Computed values

## monoclinic HfO2 in P21/c, Os on Hf's site, charge +3, spin 1/2, about C1 symmetry, nucleus: O with 1 Os at 1.95 Å and 3 Hf at 2.23 to 2.37 Å, 1.95 Å from the atom with the most spin
DD-PBE0 on HSE06 geometries results
isotropic hyperfine parameter a for ¹⁷O: -3.35 MHz
¹⁷O dipolar hyperfine coupling T (A∥ = a_iso + 2T): -9.80 MHz
e²qQ/h for ¹⁷O: -6.42 MHz
spin density integrated over the atom's Voronoi cell: 0.047 electrons

## amorphous 4:1:1 indium-gallium-zinc oxide, Ga atom (neighbours O at 1.83, 1.89 and 1.91 Å; H at 1.60 Å; nearest metal Zn at 2.84 Å; 1.6 Å from the defect) at interstitial H (charge -1; as H on metal; nearest metals Ga at 1.6 Å, Zn at 1.8 Å, In at 2.5 Å, Zn at 2.7 Å and Ga at 3.1 Å)
LAK ΔSCF on r2SCAN geometries results
remark: not checked against measurements; a learned potential made the glass; usually not the lowest form at this charge; includes a lasting rearrangement of the glass; without the cell's charged background, about 0.2 eV higher per unit of positive charge
E_B(Ga 2p) − ⟨E_B(Ga 2p, defect-free film)⟩: -0.04 eV

## amorphous In-Zn-O with In:Zn = 2:1, In atom (bonded to 5 O; 2.42 Å from the defect) at interstitial H (charge -1; as a hydroxyl; nearest metals Zn at 2.2 Å, In at 2.3 Å, In at 2.4 Å, In at 2.6 Å and Zn at 2.7 Å)
r2SCAN meta-GGA results
remark: not checked against measurements; a learned potential made the glass; it may ionize in a larger cell; metals trap two of the electrons, and in HSE06 such forms are almost never as stable as charge +1; includes a lasting rearrangement of the glass; without the cell's charged background, about 0.2 eV higher per unit of positive charge; with the core hole its sign may differ
initial-state ΔBE(In 1s) vs. the In mean in the defect-free film: 0.43 eV
initial-state In 1s core-level binding energy shift relative to the same atom in the defect-free structure: 0.26 eV

## beta-Ga2O3 in C2/m, no. 12, vacancy on the O sublattice next to Ca substituting for Ga, charge +3, spin 1, on the Ga site with 4 O at a mean 1.84 Å and the O site with 3 Ga at a mean 1.91 Å, about C1 symmetry, nucleus: Ga with 4 O at 1.82 to 1.86 Å, 3.38 Å from the atom with the most spin
HSE06 hybrid DFT results
spin density integrated over the atom's Voronoi cell: -0.002 electrons
local s-channel spin population (PAW-sphere projection): -0.001 electrons
p-orbital spin population in the atom's PAW sphere: -0.001 electrons
N_d↑ − N_d↓ in the atom's PAW sphere: 0.001 electrons

## α-quartz SiO2 in P3221, P on Si's site next to interstitial O, net spin 1 μB at charge 0 and 0 μB at charge -1, in a metastable form at charge -1
HSE06 hybrid DFT results
configuration-coordinate difference ΔQ between the q = 0 and q = -1 equilibrium geometries: 3.11 amu^½ Å
ΔR_max between charge states 0 and -1: 0.43 Å

## diamond cubic Si in Fd-3m, S on Si's site next to Sb on Si's site, charge 0, spin 1/2, about C3v symmetry, nucleus: Si with 4 Si at 2.35 to 2.37 Å, 3.75 Å from the atom with the most spin, mean of 6 alike
HSE06 hybrid DFT results
remark: the cell is far too small for this state; the isotropic part lacks core polarization
isotropic part of the ²⁹Si hyperfine tensor: -16.1 MHz
²⁹Si dipolar hyperfine coupling T (A∥ = a_iso + 2T): -0.75 MHz

## wurtzite-type GaN with beryllium substituted on 25% and zirconium on 25% of the cation sites, 0 GPa, one Ga24Be12Zr12N48 quasirandom supercell, spatially uniform +P to −P switching through P6_3/mmc
HSE06 on r2SCAN+rVV10 geometries results
remark: not checked against measurements
energy barrier to polarisation reversal, ΔE_b: 216.1 meV per formula unit

## S-covered ZrN(100) at a coverage of 1.2 S atoms/nm², starting from the clean surface, 0.84 nm² slab cell
r2SCAN+rVV10 results
avg. Bader partial charge, added S on 2 Zr: -1.16 e
average S–Zr distance for added S with 2 bonded Zr neighbours: 2.569 Å

## HfZrO4 in Pc, no. 7, Sc substituting for Hf next to Ga substituting for Hf, polar orthorhombic, layer-by-layer Hf/Zr ordering on (001), defect charge -1, total spin 1/2, defect point group ≈ C1
DD-PBE0 on HSE06 geometries results
remark: this charge is never the stable one
combined contribution of all gallium atoms to the net spin magnetisation: -0.01 electrons
combined contribution of all hafnium atoms to the net spin magnetisation: 0.00 electrons
combined contribution of all oxygen atoms to the net spin magnetisation: 1.03 electrons
combined contribution of all scandium atoms to the net spin magnetisation: -0.01 electrons
combined contribution of all zirconium atoms to the net spin magnetisation: -0.01 electrons

## amorphous In-Zn-O with In:Zn = 5:1, In atom (bonded to 5 O at 2.11 to 2.28 Å), defect-free quenched configuration #4
r2SCAN meta-GGA results
remark: such values missed their lab check, which had only other elements; a learned potential made the glass
¹¹⁵In quadrupole coupling C_Q (eQV_zz/h): 306 MHz
electric-field-gradient (EFG) asymmetry η: 0.65

## HfO2:Mg (Pca2₁, 6.25% cation-site substitution, 3.12% of O sites vacant for charge balance), (111)-oriented film at -2% biaxial strain, single Hf30Mg2O62 special quasirandom structure
DFT (PBEsol) results
remark: not checked against measurements
a lattice parameter: 5.172 Å
b-axis length: 4.995 Å
lattice constant c: 5.019 Å

## an O vacancy near the interface of amorphous SiO2 on β-Ga2O3(-201), 1.0 Å into the β-Ga2O3 from interface 1
HSE06 hybrid DFT results
remark: one site in one model; shallow levels aren't counted
favored defect charge state with the Fermi level at E_V of β-Ga2O3: 2 e
ground-state charge q at the n-type limit (E_F = CBM) of β-Ga2O3: 0.00 e

## Ge on Hf's site near the interface of monoclinic HfO2(001) on amorphous SiO2, 0.5 Å from interface 2 on the m-HfO2 side, 7-fold O-coordinated site
r2SCAN meta-GGA results
remark: one site in one model; a metastable level in HSE06; includes a wider rearrangement of the stack; involves a charge at which the stack's own anions bond to each other; the same calculation in HSE06 missed its lab check
+2/+1 transition energy with respect to the valence-band top of monoclinic HfO2: 0.75 eV

## bare CoSi2(111), ending in a Si-Co-Si trilayer, ordered monolayer of the carboxylic acid C11H5F17O2 (R-COOH → RCOO* + ½ H2, R = 1H,1H,2H,2H-perfluorodecyl), 2.73 molecules/nm², 1 per cell
rev-vdW-DF2 results
number of gauche dihedrals in the tail chains: 1 per cell
number of adsorbate–surface bonds averaged over the molecules: 2 per molecule
O–Si adsorption bond length (O of the molecule, Si of the surface): 1.80 Å
O–Co adsorption bond length (O of the molecule, Co of the surface): 2.04 Å

## 4H-SiC, Mg substituting for Si next to Be substituting for Si, 4H polytype, charge 0, spin 1, on the hexagonal site of Si and the hexagonal site of Si, about C1 symmetry, nucleus: Be with 3 C at 1.79 to 1.82 Å, part of the defect, 3.6 Å from the atom with the most spin
HSE06 hybrid DFT results
remark: may be spin-contaminated
⁹Be hyperfine tensor principal value of least absolute size: 0.57 MHz
intermediate-magnitude principal ⁹Be hyperfine value: -0.65 MHz
principal ⁹Be hyperfine coupling largest in magnitude: -1.52 MHz

## atomic H adsorbed on Si-terminated C54-TiSi2(111) precovered with 5.9 I per nm², slab cell with a surface area of 1.36 nm²
optB88-vdW//rev-vdW-DF2 results
remark: the same calculation in rev-vdW-DF2 missed its lab check on clean surfaces; the surface itself rearranges; the layer has a lower arrangement that the search missed
ΔE_form, H2(g) reference: -0.16 eV
adsorption energy penalty vs. the clean surface (positive = weaker binding): 0.09 eV